* siloxane-terminated α-quartz SiO$_2$(0001), bare, etch step (*O)3SiF + HF(g) → (*O)2SiF2 + *OH (HF breaking the Si-O back bond; once the site has reacted with 1 HF), A$_{cell}$ = 1.44 nm²: r²SCAN+rVV10 (remark: not checked against measurements) adsorption energy before reaction (negative if bound) -0.34 eV, reaction energy (from the separated reactants to the product) 0.12 eV, reaction energy (from the separated reactants to the product, at the best site found) -0.41 eV